Compound & Space group & Case & Functional & Remark & Formation enthalpy [eV] \\
\hline
Mn$_{3}$Rb$_{2}$S$_{4}$ & C2/m & neutral V$_{Mn}$ (site 1 of 2), 36-atom simulation cell, with respect to the elemental phases & SevenNet-l3i5 (machine-learned potential) & not the ground state & 0.7 \\